GGA-PBEsol gives HgCd3S4 (Amm2) (+1.5% (010) biaxial strain, out-of-plane dimension fixed) a lowest photon energy hν with α ≥ 10 μm⁻¹ of 2.197 eV, a spectral reflectance at 589 nm of 22.96 %, a RI at 589 nm of 2.770, an imaginary refractive index (589 nm) of 0.410, a RI at 193 nm of 2.298 and an imaginary refractive index (193 nm) of 1.601. MGGAC predicts that Ag2HfWO6 (R3) has a lowest photon energy hν with α ≥ 10 μm⁻¹ of 3.018 eV, a spectral reflectance at 589 nm of 16.81 %, a RI at 589 nm of 2.390, an imaginary refractive index (589 nm) of 0.000, a RI at 193 nm of 2.020 and an imaginary refractive index (193 nm) of 1.079. PBE0-1/3 predicts that CaGeC2O6 (R-3) has a lowest photon energy hν with α ≥ 10 μm⁻¹ of 6.440 eV, a spectral reflectance at 589 nm of 7.581 %, a RI at 589 nm of 1.760, an imaginary refractive index (589 nm) of 0.000, a RI at 193 nm of 2.533 and an imaginary refractive index (193 nm) of 0.110. r2SCAN+D3(BJ) gives C5H3BrN2O2 (P1) (pressure: 4 GPa) a lowest photon energy hν with α ≥ 10 μm⁻¹ of 2.273 eV, a spectral reflectance at 589 nm of 21.04 %, a RI at 589 nm of 2.692, an imaginary refractive index (589 nm) of 0.082, a RI at 193 nm of 1.807 and an imaginary refractive index (193 nm) of 0.653.